* HfO2 in Pca21, C on O's site, on the O site with 4 Hf neighbours at a mean 2.18 Å, net spin 1 μB at charge +3 and 0 μB at charge +2: r²SCAN (remark: it has rearranged away from the named sites; such values missed their lab check) emission width at 0 K (electron capture at charge +3) 0.50 eV, emission width at 0 K (hole capture at charge +2) 0.51 eV